According to BEEF-vdW, FeMoCoPt (space group P4/mmm) (2 + 2 superlattice) (remark: doubtful) has an average volume per atom of 13.7 Å³/atom.
At the PBEsol level, cubic perovskite LaAlO₃ (remark: doubtful) shows a hole effective mass m_h* harmonically averaged over directions of 0.883 m₀.
According to HSE06, tetragonal ReMoB₂ (space group I4̄m2) (superlattice period 1 + 1) (remark: doubtful: it includes the strain energy of another functional's geometry) has a formation energy per atom of -0.33 eV per atom.
At the MACE-MPA-0 (machine-learned potential) level, tetragonal In₂AsP (space group P4/nmm) (superlattice period 2 + 2) shows a bulk elastic modulus of 71 GPa.
At the HSE06 level, tetragonal ZrNb₂N (space group P4/nmm) shows a computed electronic band gap of 0.00 eV.
According to PBEsol, orthorhombic Cu₂GeTeSe₂ (space group Cmc2₁) has a formation energy per atom of -0.16 eV per atom.
According to r2SCAN, ZrTaNbN (space group P4mm) (1 + 1 superlattice) has a reflectance at 589 nm of 56.37 %, an index of refraction n for 589 nm light of 2.500, an optical extinction coefficient at a wavelength of 589 nm of 3.267, an index of refraction n for 193 nm light of 1.676 and an optical extinction coefficient at a wavelength of 193 nm of 2.495.
According to WC, tetragonal Mg₂RuAg (space group P4/mmm) has an electronic density of states near the Fermi level (within about 0.4 eV) of 0.559 states/eV per atom.